Compound & System & Functional & Remark & Result \\
\hline
amorphous InGaZnO$_4$ generated with a cooling rate of 3 K/ps & Ga atom (bonded to 4 O; 3.47 Å from the defect) at an O vacancy (charge 0; the missing O was bonded to 1 In, 1 Ga and 1 Zn; nearest metals Ga at 1.6 Å, Zn at 1.6 Å, In at 1.9 Å, Ga at 3.5 Å and Ga at 3.6 Å) & LAK on r²SCAN geometries & such values missed their lab check; a learned potential made the glass & quadrupole coupling C_Q of ⁷¹Ga 19.0 MHz \\
unpassivated (110) face of rutile-structured SnO$_2$ & ordered monolayer of the carboxylic acid C7H5F9O2 (R-COOH → RCOO* + H*, R = 1H,1H,2H,2H-perfluorohexyl, H* on a surface anion), grafting density 1.86 molecules/nm², 2 per simulation cell & BEEF-vdW on rev-vdW-DF2 geometries & not checked against measurements; sensitive to the slab's thickness & reaction energy per molecule (from the uncoated surface and the gas, negative if favourable) -2.79 eV \\
aqueous reaction in which HCl breaks the Sn-O bond of the Sn(CH$_3$)$_2$(OH)-OSn(OH)$_2$CH$_3$ cluster (a model for a tin-oxo metal oxide resist) & pathway with the new ligand coordinating to the metal first, 3 additional explicit waters, preformed etchant complex at 1 mol/L & r²SCAN-D4/SMD//B3LYP-D4 & this method missed its lab check; the vibrations don't confirm a saddle; a lower path may exist; the metal has fewer neighbors than in many solids, so may react far more easily than its film; the metal may hold too few waters; ωB97M-V's barriers on metals are below measured ones; forms with a further bridge, which can be much lower, were left out & Gibbs energy barrier at 25 °C (largest rise from the reactants or any minimum reached first) 23.4 kJ/mol; log10 of the Eyring rate per bond in s⁻¹ (25 °C, 1 mol/L of preassociated etchant) 8.7 \\
H transfer from adsorbed CH$_3$OH to the surface, leaving adsorbed CH$_2$OH, on Ir(111) already bearing 1.9 MeCp ligands per square nanometer & surface cell area 1.61 nm² & harmonic transition-state theory on RPBE//rev-vdW-DF2 & any barrier to entering the layer is left out & log10 of the reaction probability per collision from the gas (300 °C, if the layer doesn't block it) -12.7 \\
F-adsorbed Ru(10$\bar{1}$0) (θ = 17.4 F/nm², initially adsorbate-free surface) & 0.92 nm² surface cell & r²SCAN+rVV10 & a rebuilt layer, which a real surface needn't reach; from a provisional projection; its electronic state is in doubt; r2SCAN+rVV10's magnetism here may be an artefact & mean ICOHP of the intact back bonds to Ru before the modification (surface Ru bonded to 1 F of the added atoms) -1.57 eV; mean ICOHP of the intact back bonds to Ru after the modification (surface Ru bonded to 1 F of the added atoms) -1.54 eV \\
O vacancy with added 2 H near the interface of SiO2 on Si(001) (model 3) & depth in Si = 0.3 Å, relative to interface 1 & HISS & one site in one model; not checked against measurements & passivation reaction energy (negative if exothermic) exchanging atoms with H2 molecules (Fermi level at mid-gap of Si) -0.62 eV \\
V_N near the Si$_3$N$_4$/Al$_{0.25}$Ga$_{0.75}$N interface on the polar faces of Al$_{0.25}$Ga$_{0.75}$N & d = 5.0 Å into a-Si$_3$N$_4$ from the metal-polar (0001) Al$_{0.25}$Ga$_{0.75}$N interface (#1), 3 Si nearest neighbours & HISS & one site in one model; shallow levels aren't counted; includes a wider rearrangement of the stack; its rebonding leaves an atom further out short of a bond & stable charge with the Fermi level at the VBM of Al0.25Ga0.75N 3 e; stable charge with the Fermi level at the CBM of Al0.25Ga0.75N -1 e \\
bare RuO2(110) & ordered monolayer of the sulfonic acid C4H10O3S (R-SO3H → RSO3* + H*, R = butyl, H* on a surface anion), 5.1 molecules per nm², 2 per cell & BEEF-vdW on rev-vdW-DF2 geometries & this kind of calculation missed its lab check; r2SCAN+rVV10's magnetism here may be an artefact; such changes were mostly too negative; not every molecule is bonded to the surface; without spin, though the layer may be magnetic & change in work function on coating 0.42 eV \\